DFT results

monoclinic Al4GeO8 (space group C2/m, #12); DFT-PBE; harmonic average of the effective mass of holes over crystal directions: 4.163 m₀
(10-10) 3R-copper indium oxide surface, 3.9 Å film; PBE+D3(BJ) (remark: doubtful: it includes the strain energy of another functional's geometry); surface energy σ: 1.41 J/m2
RhSi (space group P21/c); MS2; DOS near EF (about ±0.2 eV): 0.085 states/eV per atom
rocksalt silver chloride; DFT-r2SCAN (remark: doubtful: it includes the strain energy of another functional's geometry); formation energy from the elements: -0.62 eV/atom [observed: formation enthalpy -127.1 kJ/mol (298 K)]
cubic manganese ditelluride (space group Pa-3, #205), Bi atom occupying a Te lattice site (Bi_Te), 12.5% Bi; HSEsol; net spin magnetic moment per cell: 15.13 μB; largest local magnetic moment (spin contribution): 4.238 μB
(1 1 0) orthorhombic GeSiO4 surface (space group C2221, #20), 10.2 Å film; vdW-DF2 (remark: doubtful: it includes the strain energy of another functional's geometry); surface energy σ: 1.19 J/m2
(1 0 0) tetragonal diiron arsenide surface (space group P4/nmm, #129), 8.9 Å film; DFT-PBE; DOS near EF (about ±0.2 eV): 0.909 states/eV per atom; spin polarization near the Fermi level: -28.23 %; largest local magnetic moment (spin contribution): 2.527 μB
(0 0 1) tetragonal magnesium acetylide surface (space group I4/mmm, #139), 11.2 Å film; DFT (LDA); conduction band minimum below the vacuum level: 4.84 eV